DFT results

Ti₂Ga (P6₃/mmc) by PW91 => electronic DOS in a window of about ±0.2 eV centered on the Fermi energy 1.230 states/eV per atom
Mo₅Co₃Pt₂ (P4/mmm) by MACE-MPA-0 (machine-learned potential) => V/N 14 Å3/atom